Compound & Case & Functional & Remark & Arrhenius activation energy referenced to the adsorbed state at 250 °C [eV] & lg(k/s⁻¹) for the reaction starting from the adsorbed state, 250 °C & log10(k$_{rev}$/s⁻¹) at 250 °C & log10 of the probability of reaction per gas-surface collision at 250 °C \\
\hline
amorphous SiO$_2$ with a methylated surface, used as a model of SiOCH, having 2.8 Si-CH$_3$ and 1.4 OH per square nanometer & reaction OH* + CF3COOH → O2CCF3* + H2O, 1.45 nm² supercell, gas pressure 10 Pa & transition-state theory on optB88-vdW//r2SCAN+rVV10 & r2SCAN+rVV10 missed its lab check on sticking probabilities; one patch of a glass that a learned potential made; the slab may have a lower form & 1.04 & 2.2 & 4.8 & -7.8 \\